Simulation summary

PBEsol+DMFT at 600 K, paramagnetic run on Ba₃FeRuO₇ in #107, double counting: following, kelvin: 600 finished: paramagnet's gap by DMFT = 0.0 eV, paramagnet's largest lasting local moment along one axis by DMFT = 4.4 μB, largest instantaneous local moment along one axis by DMFT = 4.43 μB
PBEsol+DMFT at 600 K with a fixed double counting, paramagnetic run on CuV2S4 in Fd-3m, double counting: fixed, kelvin: 600 finished: paramagnet's gap by DMFT = 0.0 eV, mass enhancement by DMFT = 2.4, electronic heat capacity coefficient γ by DMFT, per formula unit = 30.6 mJ/(mol K²), paramagnet's largest lasting local moment along one axis by DMFT = 1.3 μB, largest instantaneous local moment along one axis by DMFT = 2.14 μB; vs experimental value: CuV2S4 (spinel, Fd-3m): band gap = 0 eV (a metal, no gap)
PBEsol+DMFT at 600 K with a fixed double counting, paramagnetic run on hexagonal MnPtGa, double counting: fixed, kelvin: 600 finished: paramagnet's gap by DMFT = 0.0 eV, paramagnet's largest lasting local moment along one axis by DMFT = 3.7 μB, largest instantaneous local moment along one axis by DMFT = 3.86 μB
PBEsol+DMFT at 600 K with a fixed double counting, paramagnetic run on Mn₃As₂ in #216, double counting: fixed, kelvin: 600 finished: paramagnet's gap by DMFT = 0.0 eV, paramagnet's largest lasting local moment along one axis by DMFT = 3.9 μB, largest instantaneous local moment along one axis by DMFT = 4.03 μB